Computed values

With r2SCAN+rVV10, we obtain for polar orthorhombic (Pca21) Hf0.5Zr0.5O2 with Ti on 12.5% of the cation sites (clamped to the polar phase's (111) plane at -2% biaxial strain, in its own lowest orientation, one quasi-random Hf14Zr14Ti4O64 cell) an effective coordination number of Ti of 6.3, a mean Ti bond length of 2.015 Å, an effective coordination number of Hf of 6.8, a mean Hf bond length of 2.114 Å, an effective coordination number of Zr of 6.7 and a mean Zr bond length of 2.127 Å.